ruthenium cobalt silicide (RuCo4Si10) (#12) (8 GPa) was studied in GGA-PBEsol, where its density of states within about 0.4 eV of the Fermi level equals 0.296 states/eV per atom.
Ga3B3As2Sb4 (Cm) was studied in PET-OMAD-S (machine-learned potential), where its lowest optical phonon at the zone centre (negative if imaginary) equals 51.73 cm⁻¹.